Simulation summary

Calculations on Y6Al2SiS14 (space group P3) with DFT-r2SCAN (remark: signs depend on the cell's orientation) yield an electrooptic constant r33 of -2.88 pm/V, an electrooptic constant r13 of 1.50 pm/V, an electrooptic constant r51 of 0.55 pm/V, an electrooptic constant r11 of -0.44 pm/V, an electrooptic constant r22 of -0.36 pm/V and an electrooptic constant r41 of 0.06 pm/V.
Calculations on hole carriers in CsBe2(BO3)F2 (space group R32) with r2SCAN + spin-orbit coupling yield a thermoelectric power at 900 K and a carrier density of 1e+18 cm⁻³ of 830 μV/K, a thermoelectric power at 900 K and a carrier density of 1e+19 cm⁻³ of 632 μV/K, a thermoelectric power at 900 K and a carrier density of 1e+20 cm⁻³ of 433 μV/K and a thermoelectric power at 900 K and a carrier density of 1e+21 cm⁻³ of 237 μV/K.
Calculations on Ba2Cu2GaF12 (space group P-1) (300 K) with DFT-r2SCAN yield a phonon frequency below which 50% of the heat is carried of 45 1/cm and a phonon frequency below which 90% of the heat is carried of 202 1/cm.
With DFT-PBEsol, we obtain for CoNi2ZnN (space group P4/mmm) an a-axis resistivity at room temperature of 60 μΩ-cm and a resistivity parallel to c at room temperature of 33 μΩ-cm.
Calculations on SrNi3Ge2 (space group P6_3/mmc) with DFT-r2SCAN yield a ħΩ_p of 4.9 eV, a root-mean-square Fermi velocity of 0.59 ×10⁶ m/s, a total DOS at the Fermi level (both spins) of 0.43 per eV per atom, an electron–phonon coupling constant λ of 0.25, a transport electron-phonon coupling constant of 0.27 and a λtr-weighted median phonon energy of 12 meV.
With DFT-r2SCAN, we obtain for CN (space group Pnnm) (300 K) a median heat-carrier speed in the least thermally conductive direction of 6.3 km s⁻¹ and a median phonon lifetime (heat-carrying modes, minimum-κ direction) of 47 ps.
With DFT-r2SCAN, we obtain for IrSb2 (space group P21/c) (at 600 K) a lattice contribution to the thermal conductivity parallel to a of 8.5 W/m-K, a lattice thermal conductivity along the b axis of 9.3 W/m-K and a lattice thermal conductivity along the c axis of 9.3 W/m-K.
Calculations on ZnScCrO4 (space group Imma) (at 600 K) with r2SCAN+U yield a lattice contribution to the thermal conductivity along a within one grain of size 100 nm of 6.0 W/m-K, a lattice thermal conductivity κL of an individual 100 nm crystallite along the b axis of 6.5 W/m-K and a lattice thermal conductivity κL of an individual 100 nm crystallite along the c axis of 6.0 W/m-K.
Calculations on Sr2PdO3 (space group Immm) with r2SCAN + spin-orbit coupling (remark: The undoped crystal's own electrons and holes change the coefficient by 10 μV/K or more up to 10¹⁹ per cm³ at 600 K and up to 10²⁰ at 900 K, and the second set's often at heavier doping and lower temperature too. Those values, of which some even have their sign reversed, hang on the gap, and on giving electrons and holes the same relaxation time. r2SCAN usually makes a gap too narrow. HSE06 gives these bands a gap of 2.03 eV) yield an undoped electrical conductivity over relaxation time along the a axis at room temperature of 2.3e-05 ×10¹⁸ per Ω m s, an undoped electrical conductivity over relaxation time along the a axis at 600 K of 0.013 ×10¹⁸ per Ω m s, an undoped electrical conductivity over relaxation time along the a axis at 900 K of 0.13 ×10¹⁸ per Ω m s, an undoped electrical conductivity over relaxation time along the b axis at room temperature of 0.00061 ×10¹⁸ per Ω m s, an undoped electrical conductivity over relaxation time along the b axis at 600 K of 0.40 ×10¹⁸ per Ω m s and an undoped electrical conductivity over relaxation time along the b axis at 900 K of 4.0 ×10¹⁸ per Ω m s.
With HSE06 + spin-orbit coupling, we obtain for holes in SrAuScSe3 (space group P21/m) a thermoelectric power at room temperature and a carrier density of 1e+18 cm⁻³ of 439 μV/K, a thermoelectric power at room temperature and a carrier density of 1e+19 cm⁻³ of 249 μV/K, a thermoelectric power at room temperature and a carrier density of 1e+20 cm⁻³ of 101 μV/K and a thermoelectric power at room temperature and a carrier density of 1e+21 cm⁻³ of 11 μV/K.
Calculations on VRh3 (space group Pm-3m) (at 300 K) with DFT-r2SCAN yield a third-order force as a percentage of the second-order force for classical thermal displacements of 15, a 4ph percentage of the scattering rate of heat-carrying modes of 25 and a percent of lattice heat conduction due to interband phonon tunneling of 1.
With DFT-r2SCAN, we obtain for Lu2Hf2O7 (space group C2/m) an electron Fröhlich coupling constant of 1.83, a polaron binding energy E_pol (electron) of 127 meV, an electron polaron mass of 0.66 m0, a hole Fröhlich parameter αh of 3.97, a h⁺ polaron binding energy of 282 meV and a m* (hole polaron) of 6.5 m0.